When SiHCl3 adsorbed on the CH3CH(CH3)O-precovered, Si-terminated C54-TiSi2(111) surface (4.4 CH3CH(CH3)O/nm²) (periodic surface cell of 1.36 square nanometres) is calculated with rev-vdW-DF2 (remark: the surface itself rearranges; the layer rearranges into a lower form than its reference; the search may have missed a lower arrangement of the layer), the net atoms-in-molecules (AIM) charge of the adsorbate is 0.00 e, the adsorption-induced work function change is -0.21 eV and the largest harmonic frequency of the adsorbed species is 2236 cm⁻¹.
When the CH4/TaC(100) adsorption system with a bare substrate (not dissociated, surface concentration 0.78E14 cm-2) is calculated with r2SCAN+rVV10, the net QTAIM charge of the adsorbate is -0.03 e and the work function change upon adsorption is -0.15 eV.
When PH3/a-Si3N4 (4.3 F nm⁻², 4.3 NH nm⁻²) (not dissociated, surface concentration 0.86E14 cm-2) is calculated with r2SCAN+rVV10 (remark: one small patch, and a learned potential made the glass; the surface is metastable, as it has a lower form), the net QTAIM charge of the adsorbate is 0.04 e and the adsorption-induced vacuum level shift is -0.20 eV.
We ran r2SCAN+rVV10 on Cp2Mg on the bare (110) face of Ta (not dissociated, surface concentration 0.81E14 cm-2) (remark: partly dissociated, with a bond stretched by over 18%; at best metastable, as a reacted form is lower in r2SCAN+rVV10) and found that its net QTAIM charge of the adsorbate is -2.22 e and its work function change upon adsorption is -1.54 eV.
We ran rev-vdW-DF2 on IrF6* on Al/Ir-terminated IrAl(110) precovered with 7.8 H*/nm² (periodic surface cell of 1.02 square nanometres) (remark: the layer rearranges into a higher form than its reference, and a lower one may exist; an adsorbed state may be short-lived) and found that its net atoms-in-molecules (AIM) charge of the adsorbate is -2.37 e, its adsorption-induced work function change is 1.47 eV and its largest harmonic frequency of the adsorbed species is 612 cm⁻¹.
When iPrOH adsorbed on bare monoclinic HfO2(001) (not dissociated, surface concentration 0.95E14 cm-2) is calculated with r2SCAN+rVV10 (remark: the surface is metastable, as it has a lower form; at best metastable, as a reacted form is lower in r2SCAN+rVV10; a bond of the surface opens), the net QTAIM charge of the adsorbate is 0.02 e and the adsorption-induced vacuum level shift is -0.77 eV.
We ran r2SCAN+rVV10 on CoCp2 adsorbed on Si(100)-(2×1), with one NH2 and one H on each dimer, and every NH2 on the same side of the row (not dissociated, surface concentration 0.85E14 cm-2) and found that its net QTAIM charge of the adsorbate is 0.02 e, its adsorption-induced vacuum level shift is -0.42 eV and its absolute value of the Hirshfeld magnetic moment on the adsorbate is 0.97 μB.
When Hf(NMe2)4 adsorbed on bare zinc-blende ZnS(110) (not dissociated, surface concentration 0.82E14 cm-2) is calculated with r2SCAN+rVV10, the net QTAIM charge of the adsorbate is 0.17 e and the adsorption-induced vacuum level shift is -1.18 eV.